Formula; System; Method; Remark; Result
a P vacancy near the interface of pseudomorphic In0.5Ga0.5P on GaAs(001); 6.3 Å into the In0.5Ga0.5P from interface 1, at a site bonded to 2 Ga + 2 In; HISS; "one site in one model; a metastable level in HSE06; includes a wider rearrangement of the stack; the same calculation in HSE06 missed its lab check"; (-2/-3) charge transition level above the VBM of GaAs 1.52 eV
amorphous In-Ga-Zn oxide (In:Ga:Zn = 1:3:6); O atom (bonded to 2 Ga and 1 Zn at 1.82 to 2.10 Å), defect-free, quenched sample 5; r2SCAN with semicore states; "such values missed their lab check; a learned potential made the glass"; ¹⁷O quadrupole coupling C_Q (eQV_zz/h) 6.17 MHz